Calculated properties

Within r2SCAN, monoclinic Si(PO4)(OH) [No. 15] is found to have an electrons per atom (filled shells, H 1s) of 0.3, a band centre from the valence band top (filled shells, H 1s) of -6.63 eV, an electrons per atom (filled shells, Si 3p) of 1.0, a band centre from the valence band top (filled shells, Si 3p) of -6.90 eV, an electrons per atom (filled shells, P 3p) of 1.1 and a band centre from the valence band top (filled shells, P 3p) of -6.04 eV. La2CSe [R-3m] was studied in HSE06, where its calculated least direct gap equals 0.37 eV, its calculated band gap with spin-orbit coupling equals 0.28 eV and its calculated least direct gap with spin-orbit coupling equals 0.28 eV. Within r2SCAN, orthorhombic Mg2NiPdGe2 [No. 72] is found to have a field gradient Vzz (Ge) of -4.74 ×10²¹ V/m², a field gradient's asymmetry (Ge) of 0.16, a quadrupole coupling size (Ge) of 22.5 MHz and a highest NQR line (Ge) of 3.74 MHz. Within r2SCAN, monoclinic Ti2Ta3Nb2 [No. 12] is found to have an interband ε2 (0.5 eV) of 142, an interband ε2 (0.75 eV) of 63, an interband ε2 (1 eV) of 37, an interband ε2 (1.25 eV) of 22, an interband ε2 (1.5 eV) of 15 and an interband ε2 (2 eV) of 10.